Calculated properties

## monoclinic AsFe2Ga in P21, (100) face, 9.1 Å thick layer
DFT-LDA results
remark: doubtful
electronic density of states near the Fermi level (within about 0.2 eV): 1.475 states/eV per atom

## rhombohedral AlLiS2 in R3m, (11-20) face, 9.5 Å thick layer
PBE+D3(BJ) results
CBM depth below vacuum: 3.95 eV

## tetragonal BiCuOTe in P4/nmm, neutral copper-on-tellurium antisite defect, 32-atom supercell
DFT (PBEsol) results
electronic density of states near the Fermi level (within about 0.4 eV): 0.221 states/eV per atom

## orthorhombic MoN6W5 in Pmm2, neutral tungsten vacancy (site 3 of 3), 24-atom supercell
revPBE results
remark: doubtful: the average over energy may be far from the value at the Fermi level itself, and can even change the other way
electronic density of states near the Fermi level (within about 0.4 eV): 0.458 states/eV per atom

## tetragonal Ba2F2Mn2OSe2 in I4/mmm, (100) face, 4.2 Å thick layer
DFT (PBEsol) results
CBM depth below vacuum: 3.60 eV

## Mg2ZnO3 in P-3m1, (11-20) surface, 4.5 Å film
PBE+D3 results
remark: doubtful: it includes the strain energy of another functional's geometry
specific surface energy: 2.42 J/m²

## NiAs-type CrTe, (10-10) face, 3.6 Å thick layer
DFT (PBE) results
specific surface energy: 0.37 J/m²

## orthorhombic AsP2V3 in Cmcm
DFT (PBEsol) results
electronic density of states near the Fermi level (within about 0.4 eV): 0.669 states/eV per atom
VP–VAs mixing energy (P63/mmc endmembers as reference): 8.065 meV atom⁻¹

## zincblende GaN in F-43m, (110) face, 4.9 Å thick layer
WC results
CBM depth below vacuum: 4.19 eV
lab value: GaN (P63mc): electron affinity = 4.11 eV

## orthorhombic AlAs3Sc2 in Immm
PET-OMat-S (machine-learned potential) results
atomic volume: 20.2 Å^3/atom

## orthorhombic CrO3 in Ama2, nitrogen atom occupying an oxygen lattice site (site 3 of 3), substitution level 1/24
LDA+U results
net spin magnetic moment per cell: 1 Bohr magnetons
largest atomic spin magnetic moment: 0.631 Bohr magnetons

## monoclinic As2Br2HfZr in P2/m
PBE+D3(BJ) results
mean layer spacing: 6.220 Å

## hexagonal SSeTi in P63mc, two-dimensional crystal, 1L nanosheet
DFT-LDA results
remark: doubtful: it includes the strain energy of another functional's geometry
ΔE_f: -1.12 eV/atom

## trigonal Al3LuN4 in P3m1, cadmium atom occupying an aluminum lattice site (site 3 of 3), with 16.7% cadmium
r2SCAN meta-GGA results
calculated energy of the lowest unoccupied state relative to the highest occupied state: 0.000 eV

## SnPb3O4 in I4mm, sheet, 2 layers
rev-vdW-DF2 results
cleavage energy: 0.36 J/m²

## hexagonal ordered Hf0.5Zr0.5 in P-6m2, (11-20) face, 12.9 Å thick layer
DFT-LDA results
remark: doubtful: it includes the strain energy of another functional's geometry
specific surface energy: 2.13 J/m²